r2SCAN run on Si_Sc at the Σ5 (210)[001] STGB in L1₂ Al3Sc, most stable site, solute coverage of 1 atom per 1.12 nm² finished: distance between the silicon solute and its closest aluminum neighbor = 2.57 Å, distance between the silicon solute and its closest scandium neighbor = 2.77 Å, V_Vor(Si solute) = 16.6 Å^3